DFT results

When EuS (Fm-3m) is measured, the band gap is 1.6 eV (4f level to conduction band, approximate). HSE06+D3 predicts that rock-salt EuS has a calculated band gap of 0.39 eV.